Calculated properties

DFT-r2SCAN predicts that tetragonal Na₂BeGeO₄ (space group #82) (remark: without LO-TO splitting) has a highest Γ-point phonon frequency of 803 1/cm.
DFT-HSE06 gives rhombohedral AuSiP (space group #160) a theoretical min. direct gap of 1.65 eV and a density of 6.95 g/cm^3.
r2SCAN+rVV10 gives monoclinic Sc₂Zr₂OSe₆ (space group #12) an average volume per atom of 23.5 Å3/atom.
DFT-r2SCAN gives the (110) face of cubic zinc selenide a surface energy γ of 0.43 J m⁻². When it is measured, the surface energy is 0.6 J/m² ((110) face, fracture energy, fracture experiments).
DFT-r2SCAN gives monoclinic CaMg₂GaN₃ (space group #8) a net magnetic moment μ of 0.00 μB per atom.
DFT-r2SCAN gives trigonal LiCaLaN₂ (space group #156) an ion-clamped dielectric constant of 6.51.
G0W0@r2SCAN (with r2SCAN's spin-orbit coupling added) predicts that monoclinic HgZnCr₂O₈ (space group #6) has a theoretical spin-orbit-corrected G0W0 minimum direct gap of 3.42 eV and a lowest direct bandgap relative to the fundamental bandgap (one-shot GW with spin-orbit interaction) of 0.10 eV.
a calculation of effective masses (r2SCAN on HSE06's structure, without spin-orbit coupling) predicts that rhombohedral SrCdO₂ (space group #166) has an average hole effective mass of 1.33 m₀, a conduction-band density of states effective mass of 0.29 m₀, a lightest principal electron mass of 0.30 m₀, a largest principal value of the conduction-band effective mass tensor of 0.31 m₀, an energy of the next band above the CBM at the same k-point, relative to the CBM of 4.42 eV and a valence-band DOS effective mass of 7.02 m₀.